1. tetragonal Fe-Pd-Sn compound Fe$_{4}$Pd$_{15}$Sn in P4/mmm: DFT-r2SCAN states at the Fermi level 0.41 per eV per atom
2. cubic Zr-Ni-Sn compound ZrNi$_{4}$Sn in F$\bar{4}$3m: DFT-r2SCAN states at the Fermi level 0.83 per eV per atom